Simulation summary

1. Al2O3-covered, cation-terminated In0.5Ga0.5As(001), Ga atom (bonded to 2 O at 1.84 to 1.85 Å and 2 As at 2.42 to 2.46 Å; 1.9 Å from the defect's centre; 0.9 Å into the In0.5Ga0.5As from the interface) at an O vacancy (charge +2; at the interface) in a stack: HSE06 (remark: one small model of the interface; the alloy is an ordered stand-in) ground-state intrinsic atomic orbital (IAO) charge on the gallium atom 0.63 e
2. amorphous Al2O3 film on amorphous In3GaZn2O8, Ga atom (bonded to 4 O at 1.81 to 1.91 Å; 3.0 Å from the defect's centre; 2.1 Å into the amorphous In3GaZn2O8 from the interface) at an O vacancy (charge +2; 0.6 Å into the amorphous In3GaZn2O8 from the interface) in a stack: HSE06 (remark: one small model of the interface; includes a wider rearrangement of the stack; atoms move off their sites) ground-state intrinsic atomic orbital (IAO) charge on the gallium atom 1.06 e